First-principles data

Al2 As1 Sb1 (space group Pmn21, no. 31), uniaxial strain ε = -3% along [010] by PBEsol → harmonic mean of the directional hole effective masses 0.309 m_e, strain energy per atom 7.011 meV atom⁻¹, stress along the uniaxial loading direction (positive for tension) -2.897 GPa
cementite-type tricobalt carbide, uniaxial strain ε = -3.6% along [100] by PBEsol → average volume per atom 8.7 Å³/atom
Cd1 Gd1 Hg1 Pt1 (space group F-43m, no. 216), uniaxial strain ε = +2.4% along [111] by PBE → lattice parameter a 7.055 Å, theoretical density 12.59 g/cm³, avg. NN distance rNN 3.019 Å, minimum first-shell distance around Pt 3.000 Å, longest Pt bond length in the first coordination shell 3.220 Å, average strain perpendicular to the loading direction -0.932 %
AlB3N4 (space group Pmm2), at 2 GPa by rev-vdW-DF2 → electron band mass 0.71 m_e
Mn4 P8 Si1 (space group I41/a, no. 88) by PBE → maximum local spin moment 1.200 Bohr magnetons
C1 Ge3 (space group R3m, no. 160) by GFN1-xTB (tight binding) (remark: without LO-TO splitting) → highest-frequency Γ mode without LO–TO splitting 509 cm⁻¹
P2 Rh1 Zn1 (space group R3m, no. 160) by PET-OMat-S (machine-learned potential) → bulk elastic modulus 88 GPa
Ni6 Ta1 W1 (space group P-6m2, no. 187) by PBEsol → E_form -0.22 eV atom⁻¹